Computed values

Calculations on VAg2 (P6/mmm) with GGA-PBEsol (remark: not the ground state; doubtful) yield a cell volume per atom of 15.5 Å3/atom. Calculations on ordered Mg0.25Cd0.25Zn0.5Se0.5S0.5 (C2) with r2SCAN meta-GGA yield an electron effective mass of 0.18 m_0. Calculations on YRh3Ga2 (P6/mmm) with r2SCAN meta-GGA yield an E_f of -0.83 eV atom⁻¹. With r2SCAN+D3(BJ), we obtain for WReS3Te (P3m1) (+2.25% shear strain between [0001] and [1-100]) (remark: without LO-TO splitting) a highest phonon wavenumber at q = 0 (without LO–TO splitting) of 433 cm-1. With r2SCAN+D3(BJ), we obtain for W3MoS4Te4 (P3m1) (-3% biaxial strain in the (0001) plane) a cell volume per atom of 20.4 Å3/atom. Calculations on MgZrPdGa (F-43m) with GGA-PBEsol yield an E_f of -0.58 eV atom⁻¹. Calculations on ScAlN2 (P-4m2) with evGW0@r2SCAN yield a computed lowest direct bandgap of 4.555 eV. With SCAN, we obtain for rubidium aluminate (RbAlO2) (I-42d) a computed lowest direct bandgap of 4.645 eV. Calculations on Ti2VGe2Si4 (C222) with revTPSS yield an E_f of -0.62 eV atom⁻¹. With r2SCAN-L, we obtain for Sc3CuAl2 (P4/mmm) a computed VBM–CBM gap of 0.00 eV. Calculations on Na3SeO4F (P-43m) with r2SCAN meta-GGA (remark: doubtful) yield a hole conductivity effective mass (directional harmonic mean) of 4.708 m_0. With GGA-PBEsol, we obtain for LuNi2Si2 (I4/mmm) a computed VBM–CBM gap of 0.00 eV.